PBEsol run on ordered Ta3Al0.5Ga0.5 (Amm2, #38), 1/1 SL finished: energy of formation = -0.15 eV/atom
PET-OMat-S (machine-learned potential) run on BeMg2SSe2 (Imm2, #44) finished: energy of formation = -1.09 eV/atom
optB88-vdW run on Zr2Cu2SiGeP2 (P-4m2), 1 + 1 superlattice (remark: doubtful: it includes the strain energy of another functional's geometry) finished: energy of formation = -0.69 eV/atom
HSE06 run on LiCuAl2Se2S2 (C2, #5), 1/1 SL finished: energy of formation = -1.10 eV/atom
r2SCAN run on CoRu2Sb (P4/mmm, #123) (remark: not the ground state; doubtful: it includes the strain energy of another functional's geometry) finished: energy of formation = 0.17 eV/atom
SG4 run on Nb6TlIn (P-4m2, #115), 2/2 SL finished: energy of formation = 0.05 eV/atom
LDA run on chalcopyrite zinc silicon arsenide (I-42d, #122) (remark: doubtful: it includes the strain energy of another functional's geometry) finished: energy of formation = -0.17 eV/atom; vs experiment: formation enthalpy -92.9 kJ/mol
HSE06 run on Al2AsP (P-6m2), 3 + 3 superlattice finished: energy of formation = -0.38 eV/atom
r2SCAN run on Rh6FeIr (P-3m1, #164), 2/2 SL (remark: doubtful) finished: energy of formation = -0.05 eV/atom
PET-OMat-S (machine-learned potential) run on HfInN2 (P4/mmm, #123), 3/3 SL finished: energy of formation = -0.74 eV/atom
optPBE-vdW run on Ba2H2O2BrCl (P3m1, #156), 2/2 SL finished: energy of formation = -2.26 eV/atom
r2SCAN run on TaMoN (P4/nmm, #129) finished: energy of formation = -0.89 eV/atom
TM run on GeGaBiSe (P3m1) (remark: doubtful: it includes the strain energy of another functional's geometry) finished: energy of formation = -0.14 eV/atom
r2SCAN run on Zr8NiPtAlGa (P4, #75), 2/2 SL finished: energy of formation = -0.50 eV/atom
LDA run on CuRuAl2 (P4/mmm, #123), 2/2 SL (remark: doubtful: it includes the strain energy of another functional's geometry) finished: energy of formation = -0.48 eV/atom
LDA run on TiPtCuAu (I-4m2, #119) (remark: doubtful: it includes the strain energy of another functional's geometry) finished: energy of formation = -0.45 eV/atom
PET-MAD-S 1.6 (machine-learned potential) run on ordered Hf0.5Zr0.5TaGe (I4mm, #107) finished: energy of formation = -0.66 eV/atom
MACE-MPA-0 (machine-learned potential) run on LaPdGe2 (Cmcm, #63) finished: energy of formation = -0.85 eV/atom
r2SCAN-L run on CsTlPdSe2 (Imm2, #44) (remark: doubtful: it includes the strain energy of another functional's geometry) finished: energy of formation = -0.71 eV/atom
MS-PBEl run on ZrCu2Ag3 (Imm2, #44) (remark: doubtful: it includes the strain energy of another functional's geometry) finished: energy of formation = -0.05 eV/atom
PET-MAD-S 1.6 (machine-learned potential) run on VMoGe4 (Cmmm, #65), 1/1 SL finished: energy of formation = -0.07 eV/atom
PBEsol run on ordered Mg2Zn1.5Cd1.5Co (R-3m, #166), 2/2 SL finished: energy of formation = -0.01 eV/atom
PBEsol run on MoNi3Cu2Pd2 (Pm, #6), 2/2 SL finished: energy of formation = 0.06 eV/atom
optB88-vdW run on TiPdSi (Pnma, #62) (remark: doubtful: it includes the strain energy of another functional's geometry) finished: energy of formation = -0.77 eV/atom